DFT results

Al5GaP5As in Pmm2, orthorhombic, +2.25% shear, axes [001] and [010] / HSE12s / calculated band gap 2.01 eV
Sn2ZnS2Se in Cmc21, orthorhombic / r2SCAN / directional harmonic mean hole mass ⟨1/m_h*⟩⁻¹ 0.627 m₀
Y6Ga3O2 in I4/mmm, tetragonal / r2SCAN / formation enthalpy -1.56 eV atom⁻¹
K2VCl3F in Immm, orthorhombic, in the ferromagnetic phase / HSE12s / largest on-site spin moment 2.697 μB
La2LuNi9 in R-3m, rhombohedral / PBEsol / formation enthalpy -0.35 eV atom⁻¹
PbCd4S3Te2 in I4/mmm, tetragonal / r2SCAN / volume per atom 25.0 Å^3/atom
ordered In0.75Ga0.25N in Pm-3m, cubic / r2SCAN / Poisson's ratio (Voigt–Reuss–Hill average) 0.255 / polycrystalline longitudinal sound velocity 6.485 km/s / polycrystalline shear wave velocity 3.721 km/s / Debye temperature Θ_D from the average sound velocity 537.6 K
NbV4Ir in F-43m, cubic, same cell size and shape as NbV4Co / r2SCAN / near-Fermi-level density of states (DOS, window half-width ≈ 0.2 eV) 1.222 states/eV per atom
NaZnCdInS4 in P1, triclinic, P1 ordering, 60% unlike pairs / HSE06 (remark: doubtful: this method may have relaxed the cell to another structure than the given one) / volume per atom 25.0 Å^3/atom
TiAl3N4 in Pm-3m, on the lattice of Al3InN4 / LDA (VWN) / net magnetic moment μ 0.00 μB per atom
MgRuIn in Amm2 / r²SCAN+D3(BJ) / near-Fermi-level density of states (DOS, window half-width ≈ 0.2 eV) 0.361 states/eV per atom
ZnSeO4 in I41/a, tetragonal / r2SCAN (remark: doubtful) / unit-cell parameter c 14.84 Å
NiAs-type PtBi in P63/mmc / TM / formation enthalpy -0.23 eV atom⁻¹
ZnWO4 in I41/a, tetragonal / PBE0 / calculated band gap 4.14 eV
HfTaW2O8 in C2/m, monoclinic, same cell size and shape as HfTaTi2O8 / PBEsol (remark: doubtful: the cells may be in different spin or electronic states, so their differences needn't come from the stated change) / near-Fermi-level density of states (DOS, window half-width ≈ 0.4 eV) 0.650 states/eV per atom
W2P3 in C2/m, monoclinic / r2SCAN / near-Fermi-level density of states (DOS, window half-width ≈ 0.2 eV) 0.303 states/eV per atom